Task: estimate the r²SCAN result for Cl1 F7 H4 Na4 (space group #8).
Answer: volume 12 Å³ per atom